First-principles data

amorphous InGaZnO4, O atom (bonded to 3 In and 1 Zn; 2.58 Å from the defect) at interstitial H (charge +1; as a hydroxyl; nearest metals Zn at 2.4 Å, In at 2.7 Å, In at 2.9 Å, Zn at 2.9 Å and In at 2.9 Å)
functional: LAK on r2SCAN geometries
remark: such values missed their lab check; a learned potential made the glass; includes a lasting rearrangement of the glass
¹⁷O QCC (C_Q): 4.41 MHz

amorphous indium gallium zinc oxide with an atomic ratio of In:Ga:Zn = 3:1:2, O atom (bonded to 3 In at 2.01 to 2.21 Å), defect-free, quenched sample 5
functional: HSE06 on r2SCAN geometries
remark: such values missed their lab check; a learned potential made the glass
¹⁷O QCC (C_Q): 4.61 MHz

amorphous In-Ga-Zn oxide (In:Ga:Zn = 1:1:4), O atom (bonded to 2 Ga and 1 Zn; 3.87 Å from the defect) at an O vacancy (charge +2; the missing O was bonded to 1 In, 1 Ga and 2 Zn; nearest metals Zn at 1.7 Å, Zn at 2.1 Å, Ga at 2.3 Å, In at 2.7 Å and Zn at 3.1 Å)
functional: DFT-r2SCAN
remark: such values missed their lab check; a learned potential made the glass
¹⁷O QCC (C_Q): 5.66 MHz
asymmetry ηQ of the quadrupole coupling tensor: 0.39

amorphous Ga2O3, O atom (bonded to 3 Ga; 3.39 Å from the defect) at an O vacancy (charge +2; the missing O was bonded to 3 Ga; nearest metals Ga at 2.1 Å, Ga at 2.4 Å, Ga at 3.0 Å, Ga at 3.2 Å and Ga at 3.5 Å)
functional: HSE06 on r2SCAN geometries
remark: such values missed their lab check; a learned potential made the glass; the structure isn't a minimum in HSE06; includes a lasting rearrangement of the glass
¹⁷O QCC (C_Q): 6.73 MHz

amorphous In-Ga-Zn oxide (In:Ga:Zn = 2:2:1), O atom (bonded to 2 Ga and 1 Zn at 1.84 to 1.95 Å), defect-free, quenched sample 7
functional: r2SCAN with semicore states
remark: such values missed their lab check; a learned potential made the glass
¹⁷O QCC (C_Q): 6.01 MHz

amorphous Ga-Zn-O with Ga:Zn = 5:1, O atom (bonded to 2 Ga and 1 Zn; 2.71 Å from the defect) at interstitial H (charge -1; as H on metal; nearest metals Ga at 1.5 Å, Ga at 1.8 Å, Ga at 3.0 Å, Ga at 3.1 Å and Ga at 3.2 Å)
functional: DFT-r2SCAN
remark: such values missed their lab check; a learned potential made the glass; usually not the lowest form at this charge
¹⁷O QCC (C_Q): 4.96 MHz
asymmetry ηQ of the quadrupole coupling tensor: 0.34

amorphous In-Ga-Zn oxide (In:Ga:Zn = 2:1:1), O atom (bonded to 2 In, 1 Ga and 1 Zn; 3.95 Å from the defect) at an O vacancy holding one H (charge -1; as H on metal; the missing O was bonded to 1 In, 1 Ga and 2 Zn; nearest metals In at 1.8 Å, Zn at 2.0 Å, Zn at 2.3 Å, Ga at 2.7 Å and Ga at 3.5 Å)
functional: DFT-r2SCAN
remark: such values missed their lab check; a learned potential made the glass; it may ionize in a larger cell; metals trap two of the electrons, and in HSE06 such forms are almost never as stable as charge +1; the sign means little, as η is near 1
¹⁷O QCC (C_Q): 0.62 MHz
asymmetry ηQ of the quadrupole coupling tensor: 0.95

amorphous indium gallium zinc oxide with an atomic ratio of In:Ga:Zn = 1:3:2, O atom (bonded to 1 In, 1 Ga and 1 Zn; 1.65 Å from the defect) at interstitial H (charge +1; as a hydroxyl; nearest metals Ga at 2.4 Å, In at 2.7 Å, In at 2.7 Å, Ga at 3.0 Å and Zn at 3.3 Å)
functional: HSE06 on r2SCAN geometries
remark: such values missed their lab check; a learned potential made the glass
¹⁷O QCC (C_Q): -3.27 MHz